Calculated properties

Formula, Space group, Case, Functional, Remark, Result
LaTaN2O, Pbcm, -, r²SCAN, -, cell volume per atom 13.2 Å3/atom
lead oxide PbO2, Pnma, "Re substitutional on Pb, substituted fraction x = 1/8", LDA, doubtful: it includes the strain energy of another functional's geometry, substitution energy -2.55 eV
titanium aluminum phosphide Ti6Al2P, P-62m, -, HISS, -, density of states within about 0.4 eV of the Fermi energy 0.500 states/eV per atom
CdGaSbTe, R3m, -, HSE, -, cell volume per atom 31.9 Å3/atom
zirconium selenide ZrSe2, P-6m2, "2D sheet, number of layers: 1", LDA, doubtful: it includes the strain energy of another functional's geometry, E_f -1.14 eV per atom
manganese chromium tungsten oxide MnCr2WO8, Cmmm, "(010) surface, 9.6 Å slab", HSE, not the ground state, ionization energy 6.85 eV
Rb2VF2Cl4, C2/m, "(110) surface, 22.4 Å slab", GGA-PBEsol, -, surface energy γ 0.07 J m-2
gallium aluminum arsenide GaAlAs2, P3m1, "neutral Al vacancy (site 2 of 3), periodic cell with 36 atoms", GGA-PBEsol, -, computed energy gap between occupied and unoccupied states 0.000 eV
NaCl-type InSe, -, -, GGA-PBEsol, -, a 5.811 Å
Ga3AlAs3Sb, R3m, "(11-20) surface, 4.1 Å slab", GGA-PBEsol, -, surface energy γ 0.53 J m-2
vanadium tin germanide V3Sn5Ge, C2, -, GGA-PBEsol, -, E_f 0.04 eV per atom
magnesium manganese telluride MgMn2Te4, I41/amd, "neutral Mn vacancy, periodic cell with 28 atoms", PBEsol+DMFT, -, highest long-lived on-site d-electron moment in the paramagnetic (PM) phase 4.050 μ_B; maximum equal-time d-shell moment 4.142 μ_B